Simulation summary

Crystal & Case & Method & Remark & Result \\
\hline
an In vacancy near the interface of HfO2 on In-terminated InAs(001) & 3.5 Å into the InAs from interface 2, the lower cation-terminated (001) face of InAs against HfO2, at a site bonded to 4 As & HISS & one site in one model; one charge is only metastable; a nearby site is lower; a lower state of another sort isn't counted; not converged with the cell's size; the same calculation in HSE06 missed its lab check & transition level above valence band of InAs (-1/-3) 0.89 eV \\
vacant arsenic site near the boundary between the Al$_2$O$_3$ overlayer and indium-terminated InAs(001) & d = 2.0 Å from interface 1 on the InAs side, upper InAs (001) face with cation termination contacting Al$_2$O$_3$, 4×In coordination & TASK & one site in one model; one charge is only metastable; includes a wider rearrangement of the stack; the defect moves or rebonds away from this site; the same calculation in HSE06 missed its lab check & transition level above valence band of InAs (-1/-2) 1.84 eV \\